Calculated properties

Formula  Symmetry  System  experiment  Theory  Remark  Electron affinity χ [eV]
Cl₃INV  -  S_Cl (site 3 of 3) in a sheet, 5.56% S substitution  -  r2SCAN meta-GGA  doubtful  6.1
RaZnPF  P4/nmm  (100) surface, 8.3 Å film  -  HSE06 hybrid DFT  -  2.1
monoclinic ClF₂GeRb (010)  P2₁/m, no. 11  d_slab = 15.0 Å  -  r²SCAN-L  -  2.2
trigonal CGe₂Si₃ (11-20)  P3m1, no. 156  d_slab = 3.6 Å  -  DFT-LDA  -  4.5
InGaAs2  Pmc21  (010) surface, 21.6 Å film  -  DFT-LDA  -  4.7
SnAs  R3m  sheet, 2 layers  -  DFT-LDA  -  4.5
orthorhombic BeF₃Rb (001)  P2₁2₁2₁, no. 19  d_slab = 6.3 Å  -  HSE06 hybrid DFT  -  0.6
rutile-type silicon(IV) oxide (100)  -  d_slab = 4.2 Å  SiO2 (amorphous): electron affinity 0.9 eV (298 K)  DFT-LDA  -  4.5
InNbO4  C2/m  (001) surface, 13.3 Å film  -  HISS  -  4.8
monoclinic NbO₂ (niobium(IV) oxide)  P2₁/c, no. 14  (001) surface plane, d_slab = 10.1 Å  -  r²SCAN+rVV10  -  4.2
monoclinic Bi₄Sb₂SeTe₈  Cm, no. 8  ultrathin sheet, 1L nanosheet  -  DFT-LDA  doubtful  4.6
orthorhombic SSeZr  Pmn2₁, no. 31  ultrathin sheet, N = 5 layers  -  HSE06+D3  doubtful  5.0
rhombohedral Pb₃Se₂Sn₂Te₃ (11-20)  R3m, no. 160  d_slab = 4.4 Å  -  HSEsol  -  3.4
MgAl2Se4  -  In substituting for Al in a sheet, 1 in 8  -  DFT (PBEsol)  -  3.9
rhombohedral Bi₂S₂Te  R3m, no. 160  ultrathin sheet, N = 2 layers  -  rev-vdW-DF2  doubtful  6.1
SrCaHgP2  Cmc21  (100) surface, 8.5 Å film  -  r2SCAN meta-GGA  -  3.0